First-principles data

formula & symmetry & case & functional & theoretical VBM–CBM gap [eV] \\
\hline
PbHfSiO5 & C2/c & on the lattice of CaHfSiO5 & SCAN0 & 5.45 \\